## Be2MgN2 (No. 164)
r²SCAN results
enthalpy of formation: -1.21 eV/atom